- Pb2Sn2STe3 in Pmmm: DFT-PBEsol calculated band gap 0.00 eV
- 1T''-vanadium ditelluride in #12, (010)-plane biaxial strain: +1%: r²SCAN+D3(BJ) mean density of states in a window of roughly ±0.2 eV centred on EF 0.530 states/eV per atom, strain energy Es 1.255 meV/atom, mean in-plane normal stress in the tension-positive convention 0.832 GPa
- Cd6TiO8 in Fm-3m, at 2 GPa: hybrid DFT (HSE06) lattice parameter a 9.285 Å, ρ 7.055 g/cm^3, mean nearest-neighbour distance 2.164 Å, shortest Cd–X distance (X in the first shell) 2.321 Å, longest Cd–X distance (X = first-shell neighbor) 2.346 Å, relative volume variation -1.427 %
- Cs2NaFeBr6 in Fm-3m: PET-OMat-S (machine-learned potential) (remark: not the ground state) cell volume per atom 34.4 A^3/atom
- monoclinic CaGaP2O8 in #12: MACE-MPA-0 (machine-learned potential) compression modulus 64 GPa
- hexagonal MgAuP in #194: DFT (r2SCAN) cell volume per atom 18.2 A^3/atom
- rhombohedral Ti8SiC3 in #166: PET-OMat-S (machine-learned potential) compression modulus 93 GPa
- orthorhombic Au2CuAgIn4Te8 in #38, (001)-plane biaxial strain: +3%: PET-OMat-S+D3(BJ) (machine-learned potential) cell volume per atom 32.7 A^3/atom
- rhombohedral NaLaAg2Cl6 in #146, under 6 GPa: r²SCAN+rVV10 average electron effective mass 0.51 mₑ
- TaTi in P4/nmm, -3% biaxial strain in the (100) plane: DFT (r2SCAN) lattice parameter c 6.274 Å, ρ 10.93 g/cm^3, mean nearest-neighbour distance 2.822 Å, shortest Ta–X distance (X in the first shell) 2.822 Å, longest Ta–X distance (X = first-shell neighbor) 3.453 Å, perpendicular strain ε⊥ along the (100) normal 4.410 %
- tetragonal MgAl2GeN4 in #121: PET-MAD-S 1.6 (machine-learned potential) enthalpy of formation -1.19 eV atom⁻¹
- monoclinic BaHfAs2O8 in #12: mBEEF (remark: doubtful) hole effective mass (harmonic mean over directions) 3.970 mₑ